Computed values

amorphous InGaZnO4 quenched at 270 K/ps, O atom (bonded to 3 In and 1 Ga; 3.59 Å from the defect) at an O vacancy (charge 0; the missing O was bonded to 2 In and 1 Ga; nearest metals Ga at 1.7 Å, In at 2.0 Å, In at 2.5 Å, Zn at 2.9 Å and In at 3.0 Å) by HSE06 on r²SCAN geometries (remark: such values missed their lab check; a learned potential made the glass) → C_Q(¹⁷O) 1.29 MHz
amorphous SiO2 with 4.1×10¹⁴ OH/cm², reaction Hacac → acac* + H* (by O-H scission, opening one of the surface's Si-O bonds; Hacac = acetylacetone (enol)), 1.45 nm² cell by ωB97M-V//r²SCAN+rVV10 (remark: not checked against measurements; one patch of a glass that a learned potential made; the slab has a lower form) → ΔE_r for forming the adsorbed products from the non-interacting reactants -1.05 eV